Calculated properties

We ran r2SCAN+rVV10 on monoclinic ReSe₄V (Cm) and found that its mean density of states in a window of roughly ±0.2 eV centred on EF is 0.273 states/eV per atom. We ran r2SCAN+rVV10 on ZrTaI6 (P-31m) (remark: doubtful: a missing or small moment may come from starting with too little spin, or none) and found that its mean density of states in a window of roughly ±0.2 eV centred on EF is 0.801 states/eV per atom. When Ta3TiC2Ge2 (P3m1) is calculated with r2SCAN meta-GGA, the mean density of states in a window of roughly ±0.2 eV centred on EF is 0.424 states/eV per atom, the Voigt–Reuss–Hill shear modulus is 94.45 GPa, the E_VRH is 245.6 GPa, the stiffness matrix element C11 is 279.3 GPa, the stiffness matrix element C12 is 158.6 GPa and the stiffness matrix element C13 is 164.8 GPa. We ran DFT-LDA on tetragonal Fe₆Ir₂PdPt (P4mm) (remark: not the ground state) and found that its mean density of states in a window of roughly ±0.2 eV centred on EF is 1.211 states/eV per atom, its electron spin polarization in an energy window around EF is -4.78 % and its maximum atom-resolved spin moment is 2.540 Bohr magnetons.